Computed values

At the PET-OMat-S (machine-learned potential) level, SrCa2Al2As4 in C2/m shows a bulk modulus of 35 GPa.
At the DFT-HSE06 level, LaLuAg2Cu2Zn6 in Imm2 shows a density of states N(E) averaged over approximately EF ± 0.4 eV of 0.397 states/eV per atom.
In the lab, unstrained AlAs (F-43m) shows a density of 3.73 g/cm³ (300 K). At the DFT-r2SCAN level, NiAs-type aluminum arsenide (ε_biax = -1.2% in the (0001) plane) shows a lattice parameter along the a axis of 3.716 Å, a length of lattice vector c of 5.964 Å, a mass density of 4.746 g/cc, a mean distance to the closest neighbouring atom of 2.613 Å, a shortest Al–neighbor distance in the first coordination shell of 2.613 Å and a maximum first-shell bond length around aluminum of 2.613 Å.
According to LDA+U, MgMoTeO6 in P312 (remark: doubtful) has an electron effective mass m* of 4.33 m0.
At the rVV10 level, HfPt2Se6 in P-3m1 (at 8 GPa) shows an average volume per atom of 20.6 Å3/atom.
At the SevenNet-0 (machine-learned potential) level, Sc2SnN in R-3m shows a lowest optical phonon frequency at Γ (imaginary shown as negative) of 82.20 cm⁻¹.
At the DFT-PBEsol level, LaY3Sb2Se2 in Pm (ε_biax = -1% in the (100) plane) shows a lowest optical phonon frequency at Γ (imaginary shown as negative) of 63.56 cm⁻¹.
At the DFT-HSE06 level, Nb3Ru in Pm-3n (remark: doubtful: it includes the strain energy of another functional's geometry) shows a ΔE (vs. P4/mmm phase) of 23.27 meV/atom.